Simulation summary

In6Ni4La (I-42m), (001) surface plane, 14.2 Å film; HSE; work function Φ: 4.26 eV
Sc3Ru2Ir (P-3m1); HSEsol; electronic density of states near the Fermi level (within about 0.4 eV): 0.424 states/eV per atom
wurtz-stannite CdAg2SiS4, Ga(Si), 1 in 4; r²SCAN+rVV10; substitutional energy: 0.87 eV
H4MnPO5F (P-1), v(H)⁰ (site 2 of 4), 24-atom cell; PBE0-1/3 (remark: doubtful); theoretical largest energy gap near the Fermi level: 4.220 eV